## zinc blende GeSi
r2SCAN results
energy per atom referenced to the Cm structure: -12.35 meV atom⁻¹